- BiSbSeTe2 [C2/m], sheet, 1 layer: HSE06@PBE theoretical smallest direct gap 1.408 eV
- W$_2$MoGe$_2$Si$_4$ [Fmm2], (100) face, 9.2 Å film: rev-vdW-DF2 (remark: doubtful: it includes the strain energy of another functional's geometry) surface energy 2.3 J/m2
- Au2CuSn3 [P-3m1]: PBEsol lattice constant a 4.268 Å, lattice constant c 16.00 Å, density 10.70 g/cm³, mean distance to the nearest neighbour 2.698 Å, shortest distance between two atoms 2.585 Å
- ordered Sn$_{0.125}$Ge$_{0.125}$Si$_{0.75}$ [P-42m], P substituting for Ge, 1 in 4: r2SCAN (remark: doubtful: it includes the strain energy of another functional's geometry) substitution energy 0.4 eV